Simulation summary

Crystal, Space group, System, Functional, Remark, Result
Ti₄RhPd, P4/mmm, "biaxial ε∥ = -3%, (001) plane", OFR2, -, density of states within about 0.2 eV of the Fermi energy 0.612 states/eV per atom; strain energy 13.13 meV atom⁻¹; average in-plane stress (tensile positive) -3.805 GPa
Mo3S2SeTe3, Cm, -, SCAN+rVV10, -, hole conductivity effective mass (directional harmonic mean) 1.147 m0
RbSrCO3F, P-6m2, +1% biaxial strain in the (10-10) plane, M06-SX, -, calculated minimum vertical band gap 6.138 eV
BiSbOS2, P4/nmm, -1.5% biaxial strain in the (001) plane, SevenNet-l3i5+D3(BJ) (machine-learned potential), without LO-TO splitting, highest-frequency Γ mode without LO–TO splitting 510 cm^-1
Pt₅Al, P4/mmm, -, PET-OMAD-S (machine-learned potential), -, polycrystalline shear modulus in the Voigt-Reuss-Hill approximation 59.83 GPa; VRH-averaged elastic modulus E 165.7 GPa; C11 350.2 GPa; C12 159.6 GPa; C13 211.4 GPa; C33 293.7 GPa
Ag3NbSeTe3, R3m, -, DFT (PBEsol), -, static relative permittivity 8.1
In₂Al₃N₂Sb₃, R3m, -, r²SCAN+D4, -, formation energy 0.05 eV per atom
SrCaBi₄O₈, Cm, -, rVV10, without LO-TO splitting, highest-frequency Γ mode without LO–TO splitting 630 cm^-1
DyCoSi₃, I4mm, at the lattice parameters of DyIrSi₃, LDA+U, -, calculated band gap 0.00 eV
SrCu₂Sn₂, C2/m, +2% [001] uniaxial strain, r²SCAN+D3(BJ), -, "density of states within about 0.2 eV of the Fermi energy 0.359 states/eV per atom; strain energy 2.766 meV atom⁻¹; σ (uniaxial, tension positive) 2.223 GPa"
TiFe₂Co₂Au, Imm2, "biaxial ε∥ = -1%, (001) plane", DFT (r2SCAN), doubtful, net magnetic moment μ 1.20 μB per atom
fluorite-type CoSi₂, -, "ε_biax = +2% in the (001) plane, all other strains zero", hybrid DFT (HSE06), -, calculated band gap 0.00 eV
Cd₂HgBe₂S₅, R3m, -, DFT (PBEsol), without LO-TO splitting, highest-frequency Γ mode without LO–TO splitting 624 cm^-1
Ta₂CoRu₅, I4/mmm, at 1.5 GPa, WC, -, density of states within about 0.2 eV of the Fermi energy 1.104 states/eV per atom
Ba₃Lu₂O₇, I4/mmm, "biaxial ε∥ = +1%, (110) plane", DFT (r2SCAN), -, lowest zone-center optical phonon frequency (negative if imaginary) 54.08 cm^-1
Pb₂Sn₂HgTe₅, Cm, -, PET-MAD-S 1.6 (machine-learned potential), -, formation energy -0.35 eV per atom